Formula, Space group, Case, Method, Remark, WF [eV]
HfZrTaSe6, -, nanosheet, LDA, -, 5.36
Sc2InN, -, "(10-10) film, about 14 Å thick (on the ordered crystal's own axes), with Al for the outermost In", HISS, -, 3.36
Hf2Ru, P4/mmm, "(110) slab, 6.8 Å film", GGA-PBEsol, -, 4.23
Ca2Cu2Sn, C2/c, "(010) slab, 11.2 Å film", r²SCAN, -, 3.25
IrRh4, -, "(110) film, about 8 Å thick ({210} on the underlying cubic axes)", HSE12s, -, 4.64
Zr3S2Se4, -, "Sb substituting for Se (site 1 of 2) in a sheet, 1 in 12", TASK, doubtful, 5.78
Ti2TaNbN4, I4/mmm, "(100) surface, 6.5 Å film", GGA-PBEsol, -, 2.95
Sc2SbTe, R-3m, "(11-20) slab, 8.2 Å film", TASK, -, 3.17
Ti2RhSi2, C2/m, "(100) slab, 8.6 Å film", HSE, -, 4.07
Zr4NiCu, P4/mcc, "(101) slab, 6.0 Å film", GGA-PBEsol, -, 3.63
CrFeCoGa, F-43m, "(110) surface, 6.0 Å film", vdW-DF, doubtful, 4.55
Ti4Nb3Pt2, -, "(10-10) film, about 8 Å thick (on the ordered crystal's own axes), with Ni for the outermost Pt", HSE, doubtful, 3.76
PdAgF4, -, "thin film exposing the (100) face, about 11 Å thick ({110} on the underlying tetragonal axes)", HSE, doubtful, 6.92
AgCu4Al3, P3m1, "(11-20) surface, 4.1 Å film", vdW-DF2, -, 4.34
RuCo2PtAl4, R-3m, "(11-20) slab, 4.1 Å film", MS-PBEl, doubtful, 4.59
Ti2In5, -, "thin film exposing the (100) face, about 10 Å thick", HSE, "doubtful: the cells may be in different spin or electronic states, so their differences needn't come from the stated change", 3.91